Calculated properties

According to HSE06 hybrid DFT, LaIr₃Pt₂ [P6/mmm, #191] has a near-Fermi-level density of states (DOS, window half-width ≈ 0.2 eV) of 0.539 states/eV per atom, a VRH shear modulus G of 103.9 GPa, a VRH-averaged elastic modulus E of 270.9 GPa, an elastic constant C11 of 341.1 GPa, an elastic constant C12 of 177.5 GPa and an elastic constant C13 of 148.6 GPa. According to DFT-LDA, galena (lead sulfide) [Fm-3m, #225] (+2% biaxial (111) strain at constant perpendicular cell length) has a lowest optical phonon frequency at Γ (imaginary shown as negative) of 40.47 1/cm. According to DFT (PBEsol), KRhSe₂ [P-3m1, #164] has a bulk modulus B_0 of 58 GPa. At the r2SCAN+SOC level, CrNb [Pm-3m] (on the lattice of TiNb) shows a near-Fermi-level density of states (DOS, window half-width ≈ 0.2 eV) of 1.142 states/eV per atom, a highest spin moment of any atom of 1.981 μB and a largest orbital moment magnitude on any atom of 0.022 μB.